{"formula": "Ag4Au(110) slab", "sg": "I4/mmm", "case": "8.1 Å film", "xc": "EAM (force field)", "surface formation energy [J/m^2]": 1.0}
{"formula": "wurtzite AlAs", "sg": "P63mc", "case": "neutral As vacancy, 48-atom cell", "xc": "DFT (r2SCAN)", "average outward breathing displacement of the defect's nearest neighbours [angstrom]": -0.225, "greatest distance moved by any host atom [angstrom]": 0.297}
{"formula": "ZrTi5", "sg": "P-62m", "case": "(10-10) surface, 17.7 Å film", "xc": "DFT (PBEsol)", "density of states N(E) averaged over approximately E_F ± 0.2 eV [states/eV per atom]": 1.327}
{"formula": "HfIr3Sc2Ti", "sg": "Cm", "xc": "DFT (LDA)", "density of states N(E) averaged over approximately E_F ± 0.4 eV [states/eV per atom]": 0.475}
{"formula": "Ta5W4Zn(101) slab", "sg": "P4/mmm", "case": "9.5 Å film", "xc": "r2SCAN+SOC", "work function Φ [eV]": 4.0}
{"formula": "Ir3Mo", "sg": "P6_3/mmc", "case": "substitutional Co impurity at the Mo site (Co_Mo), 25% Co", "xc": "DFT (PBEsol)", "density of states N(E) averaged over approximately E_F ± 0.4 eV [states/eV per atom]": 0.773, "spin polarisation near the Fermi level [%]": -2.87, "cell spin magnetic moment [Bohr magnetons]": 3.411, "largest local spin magnetic moment μ_spin [Bohr magnetons]": 1.969}
{"formula": "BrCl5PtTl2(100) slab", "sg": "I4mm", "case": "13.8 Å film", "xc": "hybrid DFT (HSE06)", "theoretical energy band gap [eV]": 2.8}
{"formula": "La8P4SSe2", "sg": "C2/m", "xc": "rev-vdW-DF2", "density of states N(E) averaged over approximately E_F ± 0.4 eV [states/eV per atom]": 0.604}